First-principles data

Mg4TeSSe2 (space group P2/m, No. 10) was studied in HSE06 (remark: doubtful: it includes the strain energy of another functional's geometry), where its Mg2SSe–Mg2TeSe mixing energy (R-3m endmembers as reference) equals 39.05 meV/atom.